First-principles data

Ti₃NbIn₂ (space group P4/mmm) by DFT (r2SCAN) -> mean Bader atomic volume of titanium 13.2 Å3, mean Bader atomic volume of niobium 21.4 Å3, mean Bader atomic volume of indium 25.1 Å3
Y₄CuSn₈ (space group Pmm2) by DFT (r2SCAN) -> mean Bader atomic volume of yttrium 17.4 Å3, mean Bader atomic volume of copper 16.9 Å3, mean Bader atomic volume of tin 30.3 Å3
Y₅W₂C₇ (space group Cmmm) by DFT (r2SCAN) -> mean Bader atomic volume of yttrium 14.2 Å3, mean Bader atomic volume of tungsten 17.9 Å3, mean Bader atomic volume of carbon 13.9 Å3
POCl₃ (space group Pnma) by r2SCAN+rVV10 -> mean Bader atomic volume of phosphorus 5.1 Å3, mean Bader atomic volume of oxygen 18.8 Å3, mean Bader atomic volume of chlorine 31.0 Å3
CdCN3H6Br3 (space group C2/c) by r2SCAN+rVV10 -> mean Bader atomic volume of cadmium 18.9 Å3, mean Bader atomic volume of carbon 4.3 Å3, mean Bader atomic volume of nitrogen 17.0 Å3, mean Bader atomic volume of hydrogen 3.4 Å3, mean Bader atomic volume of bromine 37.9 Å3
Au₆ZnGa (space group P1̄) by DFT (r2SCAN) -> mean Bader atomic volume of gold 19.7 Å3, mean Bader atomic volume of zinc 11.9 Å3, mean Bader atomic volume of gallium 12.5 Å3
Y₂Ag₂Al₃ (space group Cmcm) by DFT (r2SCAN) -> mean Bader atomic volume of yttrium 17.3 Å3, mean Bader atomic volume of silver 25.9 Å3, mean Bader atomic volume of aluminum 20.7 Å3
ordered W₀.₇₅Mo₀.₂₅Te₀.₅SeS₀.₅ (space group P3m1) by r2SCAN+rVV10 -> mean Bader atomic volume of tungsten 14.8 Å3, mean Bader atomic volume of molybdenum 13.2 Å3, mean Bader atomic volume of tellurium 27.2 Å3, mean Bader atomic volume of selenium 24.1 Å3, mean Bader atomic volume of sulfur 22.4 Å3